Calculated properties

Q: What does r2SCAN meta-GGA give for TiNiSi-type TiPtGe(001) surface (15.0 Å slab)?
A: The avg. NN distance rNN is 2.531 Å, the film thickness (nucleus to nucleus) is 13.73 Å and the shortest interatomic distance is 2.430 Å.

Q: What does PBEsol+DMFT give for monoclinic Hf5Pd (space group P2/m, no. 10)?
A: The largest long-lived d-shell local moment in the paramagnetic state is 0.027 μB, the maximum instantaneous local moment of a d shell is 0.830 μB and the quasiparticle mass enhancement is 1.004.